## Si-N bond breaking in silicon nitride (modeled by the cluster Si(NH₂)₂(OH)-NHSiH₃) by an aqueous etchant of HF plus HCl, 1 M pre-complexed etchant, +3 explicit H2O, associative route
ωB97M-V/SMD//B3LYP-D4 results
remark: this method missed its lab check; the change with temperature is unreliable; probably overstates the barrier, as another protonated group would leave first; ωB97M-V's Si-N barriers are far below those from measured etch rates
Gibbs free energy of activation ΔG‡ at 80 °C for the greatest climb from the reactants or any previously reached minimum: 48.0 kJ mol⁻¹
decadic logarithm of the Eyring–Polanyi rate per bond in s⁻¹ at 80 °C with the pre-formed etchant complex at 1 mol dm⁻³: 5.8

## rhombohedral LiNbO₃ [R3c], zinc at an interstitial site
DD-RSH-CAM results
remark: a lower state may be missing; a further charge may be stable; this method missed its lab check
lower limit of the stable charge states: 0.00 e

## wurtzite AlN with B on 2.08% of the cation sites, stress-free, one quasi-random Al47BN48 cell
GGA-PBEsol results
static dielectric tensor component ε11 = ε22 at constant strain (3 ∥ c): 8.35
εzz (static, z ∥ c) at constant strain: 9.87

## a-In-Ga-O (cation ratio In:Ga = 1:5), In atom (neighbours O at 2.07, 2.09, 2.10, 2.17 and 2.34 Å; nearest metal Ga at 3.26 Å; 5.02 Å from the defect) at an O vacancy (charge +1; the missing O was bonded to 1 In and 2 Ga; nearest metals Ga at 1.5 Å, Ga at 2.5 Å, In at 2.6 Å, In at 3.4 Å and Ga at 3.6 Å)
r²SCAN results
remark: not checked against measurements; a learned potential made the glass; this method's Ga and In couplings were 30 to 70% too small in two measured radicals; the isotropic part lacks core polarization; this form is never the stable one in HSE06
isotropic hyperfine parameter a for In-115: 116 MHz
smallest-magnitude eigenvalue of the In-115 hyperfine matrix: 112 MHz
intermediate-magnitude principal value of the ¹¹⁵In hyperfine tensor: 112 MHz
¹¹⁵In hyperfine coupling tensor principal component (largest in magnitude): 122 MHz

## TiSi [Pnma], V_Ti-V_Si divacancy
r²SCAN results
remark: not checked against measurements; uses lower magnetic states in which it wasn't relaxed
association energy (> 0 is attractive) for Si vacancy and Ti vacancy: 0.89 eV

## one N atom replacing one O atom in amorphous Ga-Zn oxide (Ga:Zn atomic ratio 1:2), O site originally coordinated by four Zn atoms at 1.96, 1.97, 1.99 and 2.00 Å
HSE results
remark: a learned potential made the glass; not checked against measurements, and a related check on crystals missed; one site in one model
charge-state transition level (+1/−1) referenced to the VBM: 1.41 eV

## zinc-blende GaAs, barium on the gallium site, BTE-RTA, T = 300 K, off-centre Ba with q = -1, n_def = 1 × 10^20 cm^-3, phonon–electron scattering omitted
HSE06 (partly with r2SCAN force constants) + T-matrix and Boltzmann transport results
remark: the same calculation in r2SCAN missed its lab check on dopants that give free carriers; the defect's scattering is probably a little low; from a small supercell, whose images affect the defect strongly; rough, as an atom is too loosely held to be harmonic
phonon frequency f_50 at 50% of the accumulated κph: 2.5 THz
phonon mean free path (MFP) at which cumulative κ reaches 50% of the total: 56 nm

## a-In-Zn-O (cation ratio In:Zn = 1:2), Zn atom (bonded to 4 O; 2.53 Å from the defect) at interstitial H (charge -1; as H on metal; nearest metals Zn at 1.5 Å, In at 2.2 Å, Zn at 2.5 Å, In at 2.6 Å and Zn at 2.8 Å)
LAK on r2SCAN geometries results
remark: such values missed their lab check; a learned potential made the glass; usually not the lowest form at this charge; includes a lasting rearrangement of the glass
⁶⁷Zn NMR quadrupolar coupling parameter C_Q: 15.7 MHz